First-principles data

Calculations on the gas-phase ion-pair formation e⁻ + InMe(NH2) → In(NH2)⁺ + CH3⁻ + e⁻ with B2GP-PLYP-D3(BJ)//ωB97X-D3(BJ) (remark: not checked against measurements) yield a thermodynamic threshold (T = 0 K) of 8.60 eV.
With LAK on r²SCAN geometries, we obtain for an In atom (neighbours O at 2.07, 2.11, 2.22 and 2.36 Å; nearest metal Zn at 2.91 Å; 1.77 Å from the defect) with the most spin in its sphere at an O vacancy (charge +1; the missing O was bonded to 1 In and 3 Zn; nearest metals In at 1.8 Å, Zn at 2.2 Å, Zn at 2.4 Å, Zn at 2.5 Å and Ga at 3.5 Å) in amorphous InGaZnO4 (cooled at 270 K/ps) (remark: not checked against measurements; a learned potential made the glass; it may ionize in a larger cell; the isotropic part lacks core polarization; this form is never the stable one in HSE06) a Fermi contact term for ¹¹⁵In of 3359 MHz, a principal hyperfine parameter A$_{ii}$ of ¹¹⁵In (smallest in magnitude) of 3275 MHz, a middle eigenvalue of the In-115 hyperfine matrix (ordered by magnitude) of 3281 MHz and a principal value of A(¹¹⁵In) with the largest magnitude of 3520 MHz.